DFT results

## bare (100) face of TiN, surface Ti atom (bonded to 5 N, and to O of the adsorbate; 0.2 Å above the adsorbate-free surface's top heavy atom) beside intact adsorbed butanal, coverage 0.86 per nm²
PBEsol ΔSCF on r2SCAN+rVV10 geometries results
remark: its lab check passed, but had no case like this
titanium 2p3/2 core-electron binding energy shift (ΔCEBE) from the same level in the substrate: 0.62 eV

## bare C54-TiSi2(001), surface Ti atom (bonded to 7 Si, and to Ga of the adsorbate; level with the adsorbate-free surface's top heavy atom) beside reacted GaEt3 (split into C4H10Ga (on Si and Ti) and C2H5 (on Si and Ti)), coverage 0.64 per nm²
r2SCAN ΔSCF on r2SCAN+rVV10 geometries results
remark: its lab check passed, but had no case like this; the thin slab distorts; the surface is metastable, as it has a lower form; other products may be lower
titanium 2p3/2 core-electron binding energy shift (ΔCEBE) from the same level in the substrate: 0.61 eV
initial-state contribution to the Ti 2p3/2 core-level shift relative to the substrate peak: 1.03 eV
final-state contribution to the Ti 2p3/2 core-level shift relative to the substrate peak: -0.42 eV